DFT results

r²SCAN+rVV10//rev-vdW-DF2 predicts that the reaction N2H4* → 2 NH2* on Ir(111) precovered with 2.5 Me-amd per nm² (1.61 nm² cell, Me-amd: N,N'-dimethylacetamidinate) (remark: not checked against measurements) has a reaction energy with each species adsorbed separately of -1.05 eV.